{"formula": "CaHfTeO6", "sg": "P-31c, #163", "xc": "r²SCAN", "bandgap pressure coefficient αP [meV/GPa]": 43.0, "computed hydrostatic deformation potential of the gap (dE_g/dlnV) [eV]": -3.95, "computed change in the smallest direct energy gap per unit volumetric strain [eV]": -3.51, "modulus of hydrostatic compression [GPa]": 91.9}
{"formula": "NdZnPO", "sg": "R-3m, #166", "xc": "r²SCAN", "remark": "4f levels left out", "bandgap pressure coefficient αP [meV/GPa]": 14.9, "computed hydrostatic deformation potential of the gap (dE_g/dlnV) [eV]": -1.55, "computed change in the smallest direct energy gap per unit volumetric strain [eV]": -1.95, "modulus of hydrostatic compression [GPa]": 104}
{"formula": "CuNiPt2O6", "sg": "Cmmm, #65", "xc": "r2SCAN+U", "bandgap pressure coefficient αP [meV/GPa]": 8.4, "computed hydrostatic deformation potential of the gap (dE_g/dlnV) [eV]": -1.85, "computed change in the smallest direct energy gap per unit volumetric strain [eV]": -1.90, "modulus of hydrostatic compression [GPa]": 220}
{"formula": "C20H20MnN2O8", "sg": "P-1", "xc": "r2SCAN+rVV10", "bandgap pressure coefficient αP [meV/GPa]": -128, "computed hydrostatic deformation potential of the gap (dE_g/dlnV) [eV]": 2.48, "computed change in the smallest direct energy gap per unit volumetric strain [eV]": 2.39, "normalized volume derivative of the magnetic moment, (V/M)(dM/dV)": 0.00, "modulus of hydrostatic compression [GPa]": 19.4}
{"formula": "FeSc2VO6", "sg": "P1", "xc": "r2SCAN+U", "bandgap pressure coefficient αP [meV/GPa]": -15.3, "computed hydrostatic deformation potential of the gap (dE_g/dlnV) [eV]": 2.63, "computed change in the smallest direct energy gap per unit volumetric strain [eV]": 2.61, "normalized volume derivative of the magnetic moment, (V/M)(dM/dV)": 0.18, "modulus of hydrostatic compression [GPa]": 172}
{"formula": "Sr4GeP4", "sg": "P42/nmc", "xc": "r2SCAN+rVV10", "bandgap pressure coefficient αP [meV/GPa]": -27.3, "computed hydrostatic deformation potential of the gap (dE_g/dlnV) [eV]": 1.42, "computed change in the smallest direct energy gap per unit volumetric strain [eV]": 1.42, "modulus of hydrostatic compression [GPa]": 51.9}
{"formula": "Ba3Sc2O5S", "sg": "P4/mmm, #123", "xc": "r²SCAN", "bandgap pressure coefficient αP [meV/GPa]": 64.4, "computed hydrostatic deformation potential of the gap (dE_g/dlnV) [eV]": -5.45, "computed change in the smallest direct energy gap per unit volumetric strain [eV]": -3.80, "modulus of hydrostatic compression [GPa]": 84.6}
{"formula": "δ-zinc dichloride", "xc": "r2SCAN+rVV10", "bandgap pressure coefficient αP [meV/GPa]": -26.5, "computed hydrostatic deformation potential of the gap (dE_g/dlnV) [eV]": 0.41, "computed change in the smallest direct energy gap per unit volumetric strain [eV]": 0.41, "modulus of hydrostatic compression [GPa]": 15.6, "observed": "ZnCl2 (distorted CdI2 type): bulk modulus 45 GPa (high-pressure phase)"}
{"formula": "Rb4P2Se9", "sg": "C2/c", "xc": "r2SCAN+rVV10", "bandgap pressure coefficient αP [meV/GPa]": -16.8, "computed hydrostatic deformation potential of the gap (dE_g/dlnV) [eV]": 0.27, "computed change in the smallest direct energy gap per unit volumetric strain [eV]": 0.27, "modulus of hydrostatic compression [GPa]": 16.2}
{"formula": "Cs3BiV2O8", "sg": "P-3m1, #164", "xc": "r²SCAN", "bandgap pressure coefficient αP [meV/GPa]": -23.8, "computed hydrostatic deformation potential of the gap (dE_g/dlnV) [eV]": 1.06, "computed change in the smallest direct energy gap per unit volumetric strain [eV]": 1.04, "modulus of hydrostatic compression [GPa]": 44.5}
{"formula": "MgGe(SO4)3", "sg": "R3c, #161", "xc": "r²SCAN", "bandgap pressure coefficient αP [meV/GPa]": 183, "computed hydrostatic deformation potential of the gap (dE_g/dlnV) [eV]": -12.3, "computed change in the smallest direct energy gap per unit volumetric strain [eV]": -12.3, "modulus of hydrostatic compression [GPa]": 67.4}
{"formula": "CaFe4(PO4)4", "sg": "P1, #1", "xc": "r2SCAN+U", "bandgap pressure coefficient αP [meV/GPa]": -58.5, "computed hydrostatic deformation potential of the gap (dE_g/dlnV) [eV]": 0.79, "computed change in the smallest direct energy gap per unit volumetric strain [eV]": 1.52, "normalized volume derivative of the magnetic moment, (V/M)(dM/dV)": 0.03, "modulus of hydrostatic compression [GPa]": 13.4}